Relaxed structures from a DFT study of Mg on Al's site at the Al core of the 30° Shockley partial in AlAs (F-43m)

They can include metastable forms and reference structures, such as a clean host or a free molecule. Learned potentials proposed many of the starting structures, and made any amorphous part.

The defect in the dipole's cell (Al287As288Mg, charge +1), relaxed in r2SCAN:
576
Lattice="21.4726 -19.6914 0.9582 20.3661 19.6914 -0.876 0 0 16.0645" pbc="T T T"
As 12.513 9.419 -0.38
Al 14.85 10.237 -0.257
Al 28.768 10.236 -0.309
As 17.217 6.14 -0.204
As 24.186 6.132 -0.168
Al 19.539 6.954 -0.17
Al 26.492 6.955 -0.226
As 19.512 9.41 -0.188
As 26.464 9.407 -0.231
Al 21.83 10.225 -0.182
As 14.87 12.697 -0.237
As 21.833 12.683 -0.15
Al 17.201 13.513 -0.159
Al 24.146 13.5 -0.179
As 21.946 2.854 -0.085
Al 17.286 3.687 -0.135
Al 24.25 3.678 -0.11
As 17.265 15.976 -0.071
As 24.172 15.958 -0.105
Al 15.239 0.418 0.04
Al 22.077 0.4 0.043
Al 19.598 16.799 -0.049
As 12.994 -0.459 0.127
Al 26.906 -2.88 0.227
As 31.567 -3.645 0.311
Al 13.016 -2.921 0.28
Al 10.743 -6.304 0.464
Al 31.633 -6.098 0.453
As 10.78 -3.894 0.469
As 8.402 -7.015 0.594
Al 6.102 -2.9 0.708
Mg 34.007 -2.908 0.784
As 6.148 -0.428 0.847
Al 3.908 0.443 0.952
As 41.268 -0.425 1.063
Al 38.968 0.408 1.122
As 34.352 -0.355 1.167
As 4.236 2.885 1.201
Al 6.597 3.685 1.269
Al 34.607 3.787 1.439
As 6.655 6.145 1.371
Al 32.288 0.705 1.543
As 34.595 6.225 1.499
Al 9.002 6.934 1.553
Al 11.348 10.274 1.602
As 11.441 2.82 1.664
As 32.269 3.082 1.652
As 13.707 6.139 1.707
Al 29.953 7.01 1.667
As 29.941 9.452 1.683
As 9.598 -0.612 1.754
Al 13.764 3.681 1.784
Al 27.699 3.704 1.826
As 20.706 6.133 1.846
As 27.66 6.155 1.78
Al 16.039 6.954 1.789
Al 23.02 6.951 1.837
As 16.022 9.412 1.762
As 22.991 9.406 1.823
Al 18.348 10.23 1.818
Al 25.303 10.222 1.784
As 18.364 12.69 1.848
As 25.299 12.676 1.812
As 18.458 2.86 1.895
As 25.415 2.857 1.906
Al 20.773 3.678 1.909
Al 20.686 13.508 1.868
As 20.742 15.969 1.949
Al 23.06 16.802 1.93
As 30.216 -0.404 2.04
Al 25.575 0.403 2.03
As 16.307 -0.414 2.103
As 23.271 -0.422 2.055
Al 11.787 0.407 2.053
Al 18.611 0.409 2.058
As 18.761 -16.816 2.197
Al 21.08 -15.985 2.162
As 21.146 -13.524 2.242
As 21.081 -3.69 2.184
Al 16.439 -2.87 2.211
Al 23.397 -2.878 2.189
Al 16.545 -12.672 2.298
Al 23.47 -12.707 2.252
As 16.535 -10.222 2.328
As 23.492 -10.245 2.281
Al 18.851 -9.413 2.283
Al 25.82 -9.433 2.324
As 18.824 -6.958 2.267
As 25.813 -6.968 2.298
Al 14.181 -6.161 2.349
Al 21.142 -6.147 2.251
As 14.14 -3.704 2.308
As 28.092 -3.679 2.286
Al 30.435 -2.889 2.292
Al 28.144 -6.152 2.362
Al 9.565 -3.013 2.394
As 30.497 -10.28 2.466
Al 11.894 -9.443 2.462
As 11.88 -6.998 2.495
As 32.842 -6.936 2.496
Al 7.239 -6.204 2.611
Al 35.197 -6.147 2.736
As 7.255 -3.754 2.665
Al 7.499 0.415 2.733
As 35.291 -3.711 2.866
Al 37.594 -2.908 2.929
As 2.84 -0.425 2.97
Al 0.549 0.418 3.025
As 37.77 -0.426 3.109
Al 35.511 0.502 3.163
As 7.819 2.824 3.262
As 35.684 2.938 3.445
Al 33.443 7.006 3.535
Al 10.189 3.591 3.605
As 10.182 6.074 3.59
As 12.513 9.416 3.635
Al 31.083 3.812 3.685
As 31.116 6.239 3.672
Al 12.511 6.941 3.692
Al 28.775 10.251 3.701
As 14.944 2.857 3.832
As 28.844 2.892 3.85
As 17.212 6.131 3.812
As 24.188 6.137 3.844
Al 19.536 6.949 3.847
Al 26.492 6.967 3.791
As 19.515 9.407 3.827
As 26.47 9.419 3.783
Al 14.852 10.222 3.765
Al 21.835 10.227 3.835
As 14.876 12.68 3.788
Al 24.163 13.51 3.837
As 21.946 2.856 3.926
Al 17.276 3.675 3.884
Al 24.247 3.683 3.904
As 21.848 12.687 3.864
Al 17.205 13.506 3.86
As 24.221 15.974 3.908
Al 22.095 0.403 4.044
Al 29.006 0.451 4.015
As 17.289 15.969 3.963
Al 19.608 16.798 3.978
As 19.798 -0.421 4.058
As 26.731 -0.424 4.07
Al 15.085 0.41 4.078
As 22.224 -16.811 4.164
Al 17.64 -15.963 4.223
Al 24.555 -15.983 4.175
As 17.607 -3.695 4.214
As 24.572 -3.695 4.222
Al 19.914 -2.875 4.182
As 12.748 -0.427 4.19
As 17.678 -13.506 4.296
As 24.628 -13.524 4.263
Al 19.997 -12.693 4.258
Al 26.962 -12.711 4.327
As 20.005 -10.235 4.289
As 26.995 -10.246 4.345
Al 15.377 -9.423 4.349
Al 22.327 -9.423 4.286
As 15.353 -6.972 4.341
As 22.308 -6.964 4.268
Al 17.663 -6.15 4.277
Al 24.633 -6.156 4.292
Al 12.957 -2.88 4.3
Al 26.894 -2.883 4.26
As 13.068 -10.249 4.439
Al 29.331 -9.433 4.449
As 29.342 -6.954 4.397
As 31.7 -3.612 4.385
Al 10.688 -6.143 4.487
Al 31.677 -6.108 4.481
As 10.646 -3.655 4.499
As 8.395 -6.99 4.607
Al 6.176 -2.899 4.719
Al 34.087 -2.912 4.808
As 6.436 -0.433 4.814
Al 4.094 0.412 4.939
As 34.313 -0.419 5.143
As 41.203 -0.424 5.082
Al 38.91 0.42 5.139
As 4.267 2.869 5.208
Al 6.615 3.676 5.267
As 6.664 6.14 5.375
Al 34.599 3.793 5.488
As 34.588 6.226 5.536
Al 9.006 6.933 5.562
Al 11.35 10.26 5.621
Al 32.259 0.666 5.671
As 11.398 2.788 5.705
As 32.27 3.049 5.682
As 13.695 6.119 5.727
Al 29.942 7.022 5.692
As 29.936 9.461 5.694
Al 13.741 3.655 5.81
As 27.652 6.16 5.796
Al 16.033 6.937 5.807
As 16.024 9.397 5.779
As 22.992 9.402 5.839
Al 18.35 10.22 5.833
Al 25.303 10.217 5.802
As 25.295 12.669 5.833
As 18.465 2.858 5.907
As 25.398 2.859 5.922
Al 20.778 3.676 5.925
Al 27.68 3.71 5.859
As 20.709 6.131 5.86
Al 23.022 6.948 5.853
As 18.371 12.681 5.861
Al 20.693 13.505 5.88
Al 23.074 16.807 5.934
Al 18.625 0.407 6.041
As 20.76 15.967 5.962
As 16.328 -0.422 6.055
As 23.238 -0.427 6.072
As 30.173 -0.419 6.066
Al 25.531 0.405 6.052
As 18.751 -16.812 6.219
Al 21.073 -15.982 6.181
As 21.073 -3.694 6.206
Al 16.438 -2.876 6.209
Al 23.387 -2.881 6.21
As 21.141 -13.522 6.259
Al 16.541 -12.675 6.322
Al 23.465 -12.7 6.269
As 23.492 -10.24 6.297
Al 18.848 -9.416 6.303
Al 25.822 -9.43 6.343
As 18.82 -6.961 6.29
As 25.816 -6.966 6.315
Al 14.184 -6.167 6.348
Al 21.138 -6.15 6.271
As 14.14 -3.712 6.284
As 28.111 -3.683 6.298
Al 30.454 -2.885 6.349
Al 11.658 0.39 6.273
As 16.532 -10.225 6.352
Al 11.893 -9.448 6.446
As 11.882 -7.005 6.441
Al 28.148 -6.154 6.385
As 30.498 -10.28 6.48
As 32.84 -6.951 6.528
Al 7.235 -6.216 6.64
Al 9.538 -3.01 6.632
Al 35.184 -6.16 6.738
As 7.235 -3.771 6.719
As 35.224 -3.685 6.853
Al 37.585 -2.892 6.921
As 2.865 -0.416 6.912
Al 0.565 0.419 6.989
Al 7.368 0.442 6.956
As 37.734 -0.421 7.134
As 9.54 -0.604 7.255
Al 35.445 0.446 7.254
As 7.782 2.86 7.299
As 35.663 2.898 7.471
Al 10.167 3.61 7.635
As 10.175 6.087 7.608
Al 33.425 7.026 7.565
Al 31.082 3.803 7.724
As 31.105 6.238 7.681
Al 12.51 6.941 7.709
As 12.515 9.415 7.654
Al 28.767 10.237 7.72
As 14.968 2.857 7.845
As 17.222 6.132 7.826
Al 26.489 6.957 7.817
As 19.518 9.404 7.844
As 26.463 9.408 7.802
Al 14.853 10.226 7.771
As 14.878 12.692 7.788
As 21.942 2.853 7.948
As 28.835 2.888 7.859
Al 17.289 3.681 7.897
Al 24.246 3.678 7.932
As 24.183 6.132 7.865
Al 19.543 6.948 7.863
Al 21.835 10.221 7.851
As 21.84 12.679 7.881
Al 17.213 13.506 7.869
Al 24.151 13.498 7.853
As 24.181 15.956 7.927
Al 28.954 0.442 8.03
As 17.279 15.969 7.955
Al 19.612 16.802 7.979
As 19.762 -0.417 8.082
As 26.685 -0.427 8.067
Al 15.241 0.416 8.072
Al 22.07 0.399 8.07
As 22.23 -16.813 8.171
Al 17.617 -15.98 8.245
Al 24.563 -15.986 8.179
As 17.586 -3.689 8.232
As 24.575 -3.699 8.233
Al 19.895 -2.872 8.198
As 12.996 -0.46 8.159
As 17.67 -13.521 8.316
As 24.63 -13.527 8.27
Al 19.989 -12.702 8.277
Al 26.967 -12.722 8.337
As 20.003 -10.243 8.305
Al 22.325 -9.428 8.303
As 22.307 -6.969 8.283
Al 24.631 -6.159 8.309
Al 17.65 -6.146 8.295
Al 13.017 -2.922 8.312
Al 26.896 -2.881 8.273
As 26.996 -10.255 8.36
Al 15.365 -9.416 8.369
As 15.337 -6.962 8.36
As 29.339 -6.961 8.418
As 31.69 -3.618 8.423
As 13.047 -10.218 8.459
Al 29.331 -9.439 8.467
Al 10.743 -6.304 8.495
Al 31.673 -6.109 8.51
As 10.78 -3.894 8.501
As 8.402 -7.014 8.624
Al 6.109 -2.9 8.74
Al 34.048 -2.832 8.845
As 6.15 -0.428 8.877
Al 3.911 0.443 8.982
As 41.258 -0.422 9.078
Al 38.955 0.411 9.137
As 34.186 -0.371 9.21
As 4.238 2.885 9.233
Al 6.598 3.685 9.301
As 6.655 6.145 9.403
Al 34.543 3.763 9.509
As 34.585 6.207 9.543
Al 9.001 6.931 9.585
Al 11.349 10.257 9.641
As 11.441 2.819 9.696
As 32.235 3.024 9.682
As 13.708 6.135 9.74
Al 29.944 7.022 9.709
As 29.936 9.462 9.714
As 9.598 -0.613 9.788
Al 13.765 3.678 9.816
As 27.658 6.15 9.816
Al 16.042 6.945 9.818
As 16.028 9.401 9.785
Al 18.352 10.225 9.847
Al 25.304 10.221 9.82
As 25.3 12.676 9.847
As 18.46 2.858 9.93
As 25.413 2.857 9.944
Al 20.775 3.676 9.947
Al 27.707 3.693 9.893
As 20.708 6.131 9.881
Al 23.022 6.949 9.874
As 22.993 9.404 9.858
As 18.371 12.684 9.876
Al 20.691 13.506 9.897
As 30.074 -0.44 10.007
As 20.753 15.967 9.975
Al 23.067 16.802 9.959
As 16.31 -0.414 10.136
As 23.244 -0.427 10.087
Al 11.788 0.406 10.086
Al 18.615 0.408 10.094
Al 25.54 0.402 10.075
As 18.756 -16.819 10.229
Al 21.076 -15.987 10.192
As 21.069 -3.696 10.213
Al 16.439 -2.87 10.243
Al 23.382 -2.882 10.218
As 21.142 -13.528 10.274
Al 16.53 -12.683 10.337
Al 23.467 -12.711 10.284
As 23.489 -10.25 10.313
Al 18.845 -9.42 10.316
As 18.819 -6.964 10.299
As 25.807 -6.977 10.33
Al 21.135 -6.152 10.282
As 14.14 -3.703 10.34
As 28.089 -3.7 10.312
Al 32.205 0.668 10.34
As 16.53 -10.231 10.362
Al 25.818 -9.439 10.357
Al 14.181 -6.16 10.382
Al 28.136 -6.161 10.403
Al 9.566 -3.013 10.428
Al 30.414 -2.857 10.361
As 30.496 -10.282 10.5
Al 11.891 -9.439 10.498
As 11.879 -6.995 10.528
As 32.842 -6.954 10.547
Al 7.24 -6.205 10.644
Al 35.189 -6.168 10.746
As 7.257 -3.755 10.699
As 35.241 -3.702 10.813
Al 7.498 0.414 10.766
Al 37.598 -2.895 10.929
As 2.838 -0.424 10.995
Al 0.547 0.418 11.046
As 37.806 -0.433 11.125
Al 35.508 0.377 11.218
As 7.819 2.822 11.295
As 35.665 2.859 11.464
Al 10.188 3.589 11.637
As 10.181 6.071 11.622
Al 33.43 7.011 11.569
Al 31.138 3.828 11.728
As 31.104 6.259 11.703
Al 12.511 6.935 11.725
As 12.514 9.408 11.671
Al 28.775 10.254 11.736
As 17.212 6.132 11.846
Al 26.496 6.964 11.828
As 26.47 9.418 11.818
Al 14.854 10.212 11.779
As 14.882 12.665 11.79
As 14.945 2.857 11.865
As 28.887 2.86 11.879
Al 17.276 3.675 11.918
Al 24.253 3.679 11.946
As 24.191 6.135 11.881
Al 19.536 6.95 11.88
As 19.514 9.408 11.861
Al 21.834 10.228 11.868
As 21.846 12.689 11.898
Al 17.205 13.503 11.883
Al 24.162 13.511 11.87
As 24.219 15.975 11.942
As 21.95 2.855 11.965
As 17.285 15.965 11.966
Al 19.604 16.796 11.992
As 19.8 -0.421 12.098
As 26.691 -0.428 12.104
Al 15.087 0.41 12.111
Al 22.098 0.402 12.09
Al 28.99 0.385 12.051
As 22.223 -16.813 12.192
Al 24.554 -15.985 12.205
As 17.607 -3.695 12.247
As 24.552 -3.705 12.243
Al 19.913 -2.875 12.216
As 12.749 -0.426 12.223
Al 17.605 -15.99 12.252
As 17.669 -13.527 12.326
As 24.627 -13.526 12.294
Al 19.986 -12.705 12.29
As 19.999 -10.245 12.32
Al 22.32 -9.431 12.317
As 22.3 -6.972 12.298
Al 24.623 -6.163 12.322
Al 17.663 -6.15 12.31
Al 12.958 -2.879 12.333
Al 26.866 -2.882 12.275
Al 26.961 -12.712 12.36
As 26.994 -10.247 12.377
Al 15.377 -9.421 12.382
As 15.354 -6.97 12.373
As 29.343 -6.955 12.431
As 31.703 -3.593 12.418
As 13.069 -10.243 12.471
Al 29.331 -9.432 12.484
Al 10.688 -6.14 12.521
Al 31.676 -6.088 12.523
As 10.646 -3.652 12.533
As 8.394 -6.988 12.641
Al 6.175 -2.899 12.753
Al 34.11 -2.889 12.842
As 6.431 -0.434 12.846
Al 32.289 0.654 12.946
Al 4.088 0.411 12.97
As 41.221 -0.428 13.108
Al 38.931 0.409 13.171
As 4.264 2.867 13.24
As 34.429 -0.456 13.263
Al 6.613 3.674 13.299
As 6.662 6.137 13.407
Al 34.576 3.776 13.49
As 34.596 6.218 13.553
Al 9.004 6.931 13.593
As 11.397 2.788 13.737
As 32.292 2.995 13.7
Al 29.944 7.028 13.72
As 29.937 9.467 13.731
Al 11.346 10.266 13.652
Al 13.74 3.655 13.843
As 13.695 6.119 13.761
As 27.66 6.149 13.828
Al 16.03 6.945 13.839
As 16.017 9.405 13.81
Al 25.302 10.218 13.834
As 18.464 2.86 13.942
Al 27.712 3.692 13.867
As 20.708 6.133 13.895
Al 23.022 6.949 13.886
As 22.99 9.404 13.873
Al 18.345 10.227 13.865
As 18.363 12.687 13.895
As 25.293 12.671 13.867
Al 20.685 13.509 13.912
As 30.287 -0.378 14.046
As 25.418 2.856 13.958
Al 20.778 3.678 13.959
As 20.746 15.97 13.99
Al 23.063 16.807 13.965
As 16.329 -0.42 14.09
As 23.252 -0.425 14.121
Al 18.626 0.409 14.078
Al 25.552 0.401 14.1
As 18.752 -16.817 14.24
Al 21.07 -15.985 14.208
As 21.075 -3.693 14.239
Al 16.44 -2.874 14.243
Al 23.39 -2.881 14.241
As 21.14 -13.525 14.289
Al 16.54 -12.676 14.348
Al 23.463 -12.703 14.3
As 23.488 -10.244 14.328
Al 18.849 -9.416 14.334
As 18.821 -6.96 14.322
As 25.809 -6.971 14.343
Al 21.138 -6.15 14.302
As 14.142 -3.71 14.317
As 28.074 -3.684 14.296
Al 30.396 -2.84 14.344
Al 11.657 0.391 14.305
As 16.534 -10.224 14.382
Al 25.817 -9.433 14.374
Al 14.186 -6.165 14.381
Al 28.138 -6.15 14.411
As 30.496 -10.285 14.513
Al 11.893 -9.444 14.477
As 11.883 -7.001 14.474
As 32.841 -6.951 14.558
Al 7.234 -6.216 14.675
Al 35.202 -6.175 14.741
Al 9.536 -3.009 14.666
As 7.232 -3.771 14.754
As 35.274 -3.757 14.791
Al 37.575 -2.914 14.932
As 2.863 -0.416 14.948
Al 0.563 0.416 15.027
Al 7.365 0.441 14.988
As 37.804 -0.441 15.177
As 9.538 -0.604 15.287
Al 35.543 0.462 15.254
As 7.78 2.859 15.331
As 35.695 2.917 15.468
As 10.174 6.087 15.64
Al 33.435 7.028 15.575
Al 10.166 3.61 15.667
Al 31.115 3.8 15.683
As 31.118 6.236 15.706
Al 12.508 6.946 15.741
As 14.967 2.859 15.878
As 28.867 2.891 15.889
Al 29.06 0.443 16.006
As 19.768 -0.416 16.119
As 26.768 -0.419 16.11
As 22.226 -16.815 16.202
Al 24.559 -15.99 16.211
Al 19.902 -2.871 16.233
Al 17.637 -15.967 16.268
As 17.682 -13.51 16.343
As 24.626 -13.531 16.301
Al 19.997 -12.694 16.307
As 20.009 -10.236 16.337
Al 22.329 -9.423 16.335
As 22.312 -6.964 16.315
Al 24.636 -6.153 16.339
Al 17.654 -6.143 16.327
As 17.591 -3.687 16.265
As 24.581 -3.692 16.265
Al 26.962 -12.729 16.369
As 26.986 -10.264 16.391
Al 15.369 -9.413 16.397
As 15.34 -6.959 16.392
As 29.318 -6.983 16.442
As 13.051 -10.216 16.487
Al 29.318 -9.451 16.497
